Computed values

Crystal, Space group, System, Theory, Remark, Diffusion activation energy at constant vacancy concentration [eV]
WSi2, I4/mmm, "vacancy-assisted Rh migration, substitutional on the Si site, paired with V_Si", r2SCAN, this method missed its lab check; may not be converged with the cell's size; an upper bound, 0.60
AlMo3, Pm-3n, "vacancy-assisted La migration, substitutional on the Mo site, paired with V_Mo", RPBE on r²SCAN geometries, the same calculation in r2SCAN missed its lab check, 2.16